DFT results

According to TASK, In replacing Al near the interface of an amorphous Al2O3 layer on amorphous InGaZn4O7 (0.9 Å into the amorphous Al2O3 from interface 2, at a site bonded to 5 O) (remark: one site in one model; shallow levels aren't counted) has a stable charge across the gap of amorphous InGaZn4O7 of 0.00 e.
At the HISS level, interstitial C near the interface of amorphous HfO2 on amorphous InGaZn4O7 (1.7 Å into the amorphous InGaZn4O7 from interface 2, bonded to 3 O at charge +4, bonded to 2 O + 1 Zn at charge +2) (remark: one site in one model; shallow levels aren't counted) shows a stable charge across the gap of amorphous InGaZn4O7 of 4 e.